DFT results

crystal & space group & functional & remark & bulk elastic modulus [GPa] \\
\hline
Ta5W3 & R32 & PET-OMAD-S (machine-learned potential) & - & 222 \\
monoclinic Zn₄CdSe₂Te₃ & No. 8 & Stillinger-Weber (force field) & - & 60 \\
tetragonal NiPd₂VGe₂ & No. 115 & MACE-MPA-0 (machine-learned potential) & doubtful: the cell is unstable against strain in DFT & 134 \\
tetragonal TlHg₂AgS₄ & No. 121 & PBEsol & - & 59 \\
hexagonal Zn₆Zr₂Sc & No. 191 & PET-MAD-S 1.6 (machine-learned potential) & - & 88 \\
trigonal Nb₄Ta₃CN₆ & No. 156 & PET-OMat-S (machine-learned potential) & - & 320 \\
tetragonal AlCa₂Sr & No. 123 & SevenNet-0 (machine-learned potential) & - & 16 \\
hexagonal SnInSc₄C₂ & No. 187 & SevenNet-0 (machine-learned potential) & - & 90 \\
monoclinic ZrHf₂S₄Se₂ & No. 5 & PET-MAD-S 1.6+D3(BJ) (machine-learned potential) & - & 34 \\
hexagonal AlZn₃Ca₂ & No. 194 & r2SCAN & - & 57 \\
monoclinic Cu₃Au₂Ni₄ & No. 12 & MACE-MPA-0 (machine-learned potential) & - & 151 \\
hexagonal Cu₃Ti₂Si & No. 194 & PBEsol & - & 164 \\
orthorhombic PtPd₃Ti₄ & No. 42 & EAM (force field) & - & 145 \\
ScInN2 & P3m1 & MACE-MPA-0 (machine-learned potential) & - & 116 \\
orthorhombic Be₃Li₆Si₂Ge & No. 44 & PBEsol & - & 65 \\
orthorhombic Y₂Ba₂SbAs & No. 63 & MACE-MPA-0 (machine-learned potential) & - & 27 \\